Simulation summary

compound; space group; theory; result; experimental value
Fr3MnH5; I4/mcm; HSE; "calculated direct gap E_g^dir 3.02 eV; calculated E_gap with SO coupling 3.01 eV"; -
Sr6Sn2Ge; P-62m; r²SCAN; E_f -0.68 eV per atom; -
Ca1 Na6 O4; #186; r²SCAN; "m_e* (∥ ab) 0.42 mₑ; electron mass parallel to the c-axis 0.44 mₑ"; -
Eu3BiV4O16; C222; r²SCAN; calculated band gap 0.45 eV; -
Gd1 O7 Sb1 Sc1 Y1; #74; r²SCAN; "3d-projected electron count per Sc site in the occupied bands 1.2; occupied Sc 3d band centre relative to the VBM -2.50 eV; 5s-projected electron count per Sb site in the occupied bands 0.7; occupied Sb 5s band centre relative to the VBM -8.08 eV; 5p-projected electron count per Sb site in the occupied bands 1.0; occupied Sb 5p band centre relative to the VBM -4.84 eV"; -
Cr1 Fe3 O24 P6 Sb2; #146; r2SCAN+U; "effective density of states for holes at T = 300 K 1.1e+21 per cm³; spacing between the uppermost valence band and the next one of like spin 0.00 eV; energy spacing ΔE between the α- and β-spin valence-band tops 0.48 eV"; -
Au4 La2 Mg1 Sn3; #115; r²SCAN; "5d-projected electron count per La site in the occupied bands 2.2; E_F-referenced center of mass of the occupied La 5d partial DOS -2.19 eV; 4f-projected electron count per La site in the occupied bands 0.2; E_F-referenced center of mass of the occupied La 4f partial DOS -1.65 eV; 5d-projected electron count per Au site in the occupied bands 9.6; E_F-referenced center of mass of the occupied Au 5d partial DOS -5.10 eV"; -
marcasite-type OsSb2; -; r²SCAN; "shear modulus G 98.9 GPa; elastic modulus 240 GPa; Poisson ratio 0.21; crystallographic density D_x 11.1 g/cm^3; bulk modulus of elasticity 137 GPa; universal anisotropy index A^U 0.52"; density = 11.45 g/cm³ (loellingite)
C9H9NO2S; #2; r2SCAN+rVV10; "K/G 2.45; longitudinal speed of sound 3.73 km s⁻¹; transverse acoustic velocity 1.92 km s⁻¹; Debye-averaged speed of sound 2.15 km s⁻¹; Debye temp. 298 K; κ_min 0.92 W m-1 K-1"; -
C32H24Br4N8O10Zn; #2; r2SCAN+rVV10; "effective hole mass along a direction 7° from the a axis 1.6 mₑ; hole effective mass at 18° from [10−1] 5.0 mₑ"; -
Au2 Ba8 Pd1 Rh1; #10; r²SCAN; density of electronic states at ε_F 0.47 per eV per atom; -
Bi2 Cs4 Rb1 Tl1; #187; r2SCAN+rVV10; atomic volume 50.3 Å³/atom; -